1. V6MoAl (Pm-3): rev-vdW-DF2 DOS near EF (about ±0.4 eV) 1.090 states/eV per atom
2. Ba2SnIn (Cm): vdW-DF DOS near EF (about ±0.4 eV) 0.480 states/eV per atom
3. Y2TaPd9 (P4/mmm), neutral boron at an interstitial site (B_i), 24-atom host supercell: DFT-r2SCAN DOS near EF (about ±0.4 eV) 0.533 states/eV per atom
4. Ta2GaC MAX phase: vdW-DF3-opt1 DOS near EF (about ±0.4 eV) 0.360 states/eV per atom